DFT results

formula	space group	case	theory	theoretical energy gap [eV]	measured
cubic Au1 Cu4 In1	F-43m	-	HSEsol	0.0	-
rhombohedral diindium trioxide	R-3	+2.25% shear strain between [11-20] and [1-100]	r2SCAN	1.8	In2O3 (Ia-3): optical gap 3.75 eV (direct, undoped)
monoclinic ordered In0.5Al0.25Ga0.25P0.25As0.75	Cm	-	HSE06	1.3	-
Li6OTe2	Fm-3m	-	evGW0@PBEsol	2.1	-